Simulation summary

Task: estimate the DFT (PBEsol) result for CsCl-type InPd (at 3 GPa).
Answer: density of states N(E) averaged over approximately E_F ± 0.2 eV 0.333 states/eV per atom, avg. Fermi velocity v_F 10.34 10⁵ m/s and melting point 1496 K
Measurements on InPd (CsCl type, Pm-3m) at ambient pressure find a melting point of 1285 °C, or 1558 K.

Task: estimate the DFT (PBE) result for Nb (space group Fm-3m).
Answer: density of states N(E) averaged over approximately E_F ± 0.2 eV 1.532 states/eV per atom

Q: What does RPBE give for Mo2Nb3CN4 (space group Amm2, orthorhombic) (+1.5% biaxial strain in the (001) plane)?
A: The density of states N(E) averaged over approximately E_F ± 0.2 eV is 0.228 states/eV per atom, the E_strained − E_unstrained is 10.44 meV per atom and the mean in-plane normal stress in the tension-positive convention is 10.21 GPa.

Task: estimate the DFT (PBE) result for NiCoSrBaO5 (space group Pmmm, orthorhombic).
Answer: density of states N(E) averaged over approximately E_F ± 0.2 eV 0.796 states/eV per atom, spin polarization ratio near the Fermi energy -88.34 % and maximum local spin moment 2.364 μ_B